Calculated properties

When decomposition of adsorbed MoO2(C2H4)Cl to adsorbed MoO2Cl and adsorbed C2H4 on the Mo(110) surface is calculated with rev-vdW-DF2, the r(Mo···C) of the scissile bond in the transition structure is 2.61 angstrom, the rigid-slab imaginary frequency at the first-order saddle point, given as a positive number is 82 cm⁻¹, the Q_ads^TS (Bader, net) is -2.15 e and the change in forward activation energy on including zero-point energy is -0.01 eV.